{"compound": "a Si dangling bond (backed by three O) near the interface of SiO2 on Si(001) (model 3)", "system": "3.6 Å into the amorphous SiO2 from interface 2, total charge 0, reaction: Si• + H2O → Si-OH + H", "method": "HISS", "remark": "one path at one site in one model; the bonds that change differ from those named; the products have a lower arrangement; not checked against measurements", "formation energy of the final state from the neutral dangling bond and gas-phase H2O [eV]": -0.70}
{"compound": "C3≡Si• dangling bond near the SiO2/4H-SiC(1-100) interface", "system": "0.2 Å into the 4H-SiC from interface 1, total charge 0, reaction: Si• + H2O → Si-OH + H", "method": "RPBE", "remark": "one path at one site in one model; the products have a lower arrangement; not checked against measurements", "formation energy of the final state from the neutral dangling bond and gas-phase H2O [eV]": 0.93}